DFT-PBEsol gives hexagonal SrPtO₃ (space group P6₃/mmc, no. 194) a conduction-band effective mass of 0.85 m_0.